Computed values

## tetragonal ScMnPt2 in I4/mmm, tetragonal
r²SCAN results
bulk modulus B: 160 GPa

## A15 Nb3Pb(211) surface in Pm-3n, cubic
r²SCAN results
remark: on (211), next to Nb
r2SCAN CH4* dissociation barrier: 0.53 eV
dissociative adsorption barrier of gas-phase CH4 (r2SCAN): 0.248 eV
EFS(CH4 dissociation, adjacent fragments, r²SCAN): -0.93 eV
CH4 dissociation TS energy (r2SCAN): 0.25 eV

## Li4Ni2Fe5O12 in P21
r2SCAN+U results
formation energy per atom: -1.72 eV per atom

## orthorhombic ZrTaN3 in Pnma, orthorhombic
HSE results
computed direct band gap: 0.47 eV
computed E_gap with SO coupling: 0.48 eV